With r2SCAN+rVV10, we obtain for AmCl6Rb [C2/m] an electron effective mass mn* (density of states) of 5.5 m0, an effective density of states for electrons at T = 300 K of 3.2e+20 cm⁻³, an energy of the next same-spin conduction band above the lowest conduction band of 0.08 eV, a mh of 3.5 m0, a valence band DOS mass of 6.7 m0 and an effective density of states at the valence band edge at 300 K of 4.3e+20 cm⁻³.